Calculated properties

KCaBiI6 (P312), +0.8% biaxial strain in the (0001) plane; r2SCAN (remark: without LO-TO splitting); highest optical phonon frequency at Γ: 174 cm-1
orthorhombic TaV2Mo3 (Cmmm); PBEsol; bulk resistivity at room temperature: 6 μΩ-cm
Zn6S3Se2Te (P3m1); TASK; harmonic mean of the directional hole effective masses: 0.352 m₀
AgGaGe5 (P4/mmm); LDA (remark: doubtful: it includes the strain energy of another functional's geometry); formation energy from the elements: 0.3 eV atom⁻¹
Al3ZnP2 (C2/m); PET-MAD-S 1.6 (machine-learned potential); polycrystalline transverse sound velocity: 2.167 km s⁻¹; Debye temperature from elastic constants: 286.4 K
trigonal CsLaHgBr6 (P312), pressure: 1 GPa; r2SCAN; a-axis lattice constant: 7.498 Å; lattice parameter c: 7.256 Å; mass density: 4.474 g cm⁻³; mean nearest-neighbour (NN) spacing: 2.913 Å; average distance from the La site to its 6 nearest neighbors: 2.940 Å
In2SSe2 (Imm2); r2SCAN (remark: doubtful: two programs disagree under PBEsol; without LO-TO splitting); highest optical phonon frequency at Γ: 344 cm-1
orthorhombic MgHfZnGa (Pmmm), +0.75% (010) biaxial strain; r2SCAN; DOS within ~0.2 eV of EF: 0.317 states/eV per atom; average band velocity magnitude at EF: 6.618 10⁵ m/s; E_strain: 1.117 meV atom⁻¹; half-trace of the in-plane stress tensor (compression negative): 1.346 GPa
AcLu3O4Se2 (Cm); PBEsol; isotropic shear modulus μ (Hill approximation): 58.11 GPa; modulus of elasticity (Hill average): 148.4 GPa; highest Gamma-point phonon wavenumber of the calculated cell: 521.6 cm-1; mixing enthalpy with respect to P-3m1 Ac2O2Se and P-3m1 Lu2O2Se: 62.32 meV atom⁻¹; Voigt-Reuss-Hill Poisson ratio ν_VRH: 0.277; polycrystalline P-wave velocity: 4.514 km s⁻¹
rhombohedral Na2InBiCl6 (R3); r2SCAN; volume per atom: 29 Å3/atom
ScMo5 (P4/mmm); PBEsol; DOS within ~0.4 eV of EF: 0.789 states/eV per atom
NbPd2Zn3 (P4mm); HSE06; volume per atom: 15 Å3/atom